We ran r2SCAN-D4//ωB97X-D3(BJ) on the gas-phase dissociation Si(nPr)F2 → SiF2 + nPr (remark: not checked against measurements) and found that its 0 K bond dissociation energy is 1.76 eV. We ran vdW-DF2 on COS(ads) on clean Rh(111) (molecular adsorbate, areal density 1.01 nm⁻²) (remark: the same calculation in r2SCAN+rVV10 missed its lab check; at best metastable, as a reacted form is lower in r2SCAN+rVV10) and found that its energy of adsorption, negative when adsorption is favorable is -0.37 eV. We ran transition-state theory on optB88-vdW//r2SCAN+rVV10 on the reaction [C4H9S]* + MoCl5 → Cl* + [C4H9S]MoCl4 at a full inhibitor layer of butanethiol (bound by BuSH + OH* → C4H9S* + H2O; 5.6 per nm²) on Cu2O(100) with 5.6 bridging OH per nm² (a model of copper's native oxide) (1.43 nm² cell, gas at 10 Pa) (remark: not checked against measurements; a higher saddle may lie on the way; a surface atom is drawn up, over an unknown barrier; from a constrained structure, not a true saddle; includes a rearrangement of the surface; other bonds change too; the top may be a constrained point on the way into the layer; with estimated vibrations) and found that its log10 of the reverse rate constant in s⁻¹ at 400 °C is 5.9. When the reaction Si-O + H2O → Si-OH + H-O of one molecule with one Si-O bond in amorphous Si2N2O (at one 1.64 Å bond picked as typical, with the attacked Si bonded to 1 O and 3 N, and the leaving O to 2 Si at an angle of 128° to the bond) is calculated with PBE0-D3(BJ) on r2SCAN+rVV10 geometries (remark: not checked against measurements; a learned potential made the glass), the energy of the pre-reaction complex relative to the gas-phase molecule and the bare glass is -0.11 eV.